CsBrF₂ [R3̄m] | RS-DDH | theoretical direct gap Eg,dir 7.577 eV
NiO [Fm-3m], no spin | HSEsol | theoretical energy gap 0.00 eV; vs observed: NiO (Fm-3m): band gap = 4.2 eV (probably from optical gap)
MgNi₂Ga [Fm3̄m] | PET-OMat-S (machine-learned potential) | formation energy -0.33 eV per atom
Pt₈Al [I4/mmm] | revTPSS | theoretical energy gap 0.00 eV
Ga₆Al₂P₅Sb₃ [R3m], under biaxial strain of -1.6% in the (112̄0) plane | r2SCAN | strain energy 5.878 meV atom⁻¹ | average of the two in-plane principal stresses (tension taken as positive) -2.500 GPa
C₈H₈N₂O₂ [C2/c], at 1.5 GPa | BLYP+D3(BJ) | harmonic average of the effective mass of holes over crystal directions 3.071 mₑ
U₂PN₂ [P3̄m1] | OFR2 | net magnetization 0.60 Bohr magnetons per atom
Ti6Si2BC [C2/m] | r2SCAN | volume 13.9 Å^3/atom